Simulation summary

Crystal  System  Functional  Ionization potential (IP) [eV]
chalcopyrite BeSiAs2(110) surface  7.5 Å slab  WC  5.2